crystal  case  method  remark  Ir 4f7/2 binding energy (referenced to the Fermi level, calibrated to one measured line) [eV]  Ir 4f7/2 core-level shift with respect to the substrate line [eV]  Ir 4f7/2 initial-state shift vs. the substrate line [eV]  screening component of the substrate-referenced iridium 4f7/2 binding-energy shift [eV]
pristine Ir(111)  surface Ir atom (bonded to 9 Ir, and to O of the adsorbate; 0.1 Å above the adsorbate-free surface's top heavy atom) beside the adsorbed product of the step AlMe2(OiPr) → AlMe(OiPr)* + Me*, at a coverage of 0.98/nm²  r²SCAN ΔSCF on r²SCAN+rVV10 geometries  its lab check passed, but had no case like this; the product may have lower forms  60.75  -0.06  -0.10  0.04